| Compound | Theory | Remark | Shortest bond from adsorbate Mo to surface Si [Å] | Shortest bond from adsorbate Mo to surface Mo [Å] | Shortest bond from adsorbate Cl to surface Si [Å] | Shortest bond from adsorbate Cl to surface Mo [Å] | Longest Mo-Cl bond length within the adsorbate [Å] |
|---|---|---|---|---|---|---|---|
| MoCl₃* on the Si-terminated hexagonal MoSi₂(10-11) surface | rev-vdW-DF2 | the surface itself rearranges; some starts fell apart, so it may be short-lived | 2.38 | 2.54 | 2.27 | 2.59 | 2.62 |